Calculated properties

Within r2SCAN+U, Al$_7$FeMo$_8$O$_{24}$ [Pm] is found to have a formation energy of -2.47 eV per atom.

GaN$_3$W [Cmme] was studied in DFT (r2SCAN), where its formation energy equals -0.32 eV per atom.

Within DFT (r2SCAN), AlHf$_2$Ti [I4/mmm] is found to have a shear modulus of 64 GPa and a Young's modulus of 161 GPa.

Within r2SCANh, CsGdO$_2$ [P6$_3$/mmc] is found to have a volume of 19.0 Å³ per atom.

BiSb3S6 [P21/m] was studied in r2SCAN+rVV10, where its density equals 5.10 g/cm³, its energy above competing phases equals 22 meV/atom and its cohesive energy equals 3.27 eV/atom.

Ba$_5$Br$_2$Ga$_2$In$_2$Sn$_4$ [R$\bar{3}$m] was studied in r2SCAN+rVV10, where its calculated band gap equals 0.00 eV.

Experimentally, O4Pb3 (P42/mbc) has a formation enthalpy of -718.4 kJ/mol (298.15 K). O$_4$Pb$_3$ [P4$_2$/mbc] was studied in DFT (r2SCAN), where its formation energy equals -1.16 eV per atom.

Within r2SCAN+rVV10, CsS$_5$Se$_4$ [P$\bar{1}$] is found to have a mean surface energy of the equilibrium shape of 0.17 J/m², a share of the equilibrium shape on its main form of face of 23 %, a flatness of the equilibrium shape of 1.44, an elongation of the equilibrium shape of 1.06, a sphericity of the equilibrium shape of 0.89 and a formation energy of a 5 nm particle of -0.198 eV per atom.